DFT results

Formula	Case	Method	Average distance between Ru and the coordinating ring N of the ligand [Å]	⟨r(Ru–OH2)⟩ [Å]	Total number of HBs donated to the outer solvating waters	Number of hydrogen bonds donated to the solute by outer-shell water molecules
[Ru(C$_{3}$H$_{4}$N$_{2}$)$_{2}$(H$_{2}$O)$_{4}$]²⁺ in aqueous solution	octahedral, singlet, ligand bound by 2 ring N, protonated at ring N ×2; ligand, in any protonation state: pyrazole	B3LYP-D4/C-PCM with 12 explicit outer waters	2.030	2.164	10	3